Computed values

RbKMnF6 in F-43m / r2SCAN+U / maximum local moment m_max 2.50 μB / saturation magnetic polarisation Js 0.21 T / energy by which FM order is favored over the best competing order 0.0 meV per magnetic atom
Nb7C8 in Fm-3m / r²SCAN / crystal density 7.01 g/cc / decomposition energy (negative if stable) 266 meV atom⁻¹ / cohesive energy per atom 7.40 eV per atom / electronic density of states at the Fermi level N(EF) 0.23 per eV per atom
Na3Hg in Fm-3m / r²SCAN / crystal density 4.08 g/cc / decomposition energy (negative if stable) 19 meV atom⁻¹ / cohesive energy per atom 1.06 eV per atom / electronic density of states at the Fermi level N(EF) 0.41 per eV per atom [experiment: Na3Hg (α, Na3As type, P63/mmc): density = 3.56 g/cm³ (307 K, X-ray density from lattice parameters)]
Sr2Ca3Pb3 in P63/mcm / r2SCAN+rVV10 / net magnetic moment μ 0.00 μ_B/atom
NbBeSi in Pnma / r²SCAN / bulk modulus B0 178 GPa
rubidium manganese tribromide in P63/mmc / r2SCAN+U / heat of formation -1.59 eV per atom
CoCl2 in Pnnm / r2SCAN+rVV10 / crystal density 3.71 g/cc / decomposition energy (negative if stable) 32 meV atom⁻¹ / cohesive energy per atom 3.58 eV per atom [experiment: CoCl2 (CdCl2 type, R-3m): density = 3.356 g/cm³; CoCl2 (R-3m): cohesive energy = 3.47 eV per atom]
CsRuO3 in Pmmn / r²SCAN / theoretical bandgap energy 1.17 eV
Be2ThF8 in I-4 / PBE0 / heat of formation -3.78 eV per atom
Ag5(AsO4)2 in P-4 / r²SCAN / crystal density 6.07 g/cc / decomposition energy (negative if stable) 21 meV atom⁻¹ / cohesive energy per atom 3.60 eV per atom / electronic density of states at the Fermi level N(EF) 0.36 per eV per atom
FeRhTe in F-43m / r²SCAN / heat of formation -0.13 eV per atom
Sr9FeO10 in R-3m / r2SCAN+U (remark: the magnetic order is undecided) / net magnetic moment μ 0.20 μ_B/atom
RbAuO2 in Cmcm / HSE / heat of formation -0.73 eV per atom
KBa2Cu3As3 in P-62m / GGA-PBE / net magnetic moment μ 0.00 μ_B/atom
Ce3MnBi5 in P63/mcm / r²SCAN / crystal density 9.59 g/cc / decomposition energy (negative if stable) 55 meV atom⁻¹ / cohesive energy per atom 3.70 eV per atom / electronic density of states at the Fermi level N(EF) 0.63 per eV per atom
YHf4OsAu4 in P4/m / GGA-PBE / heat of formation -0.56 eV per atom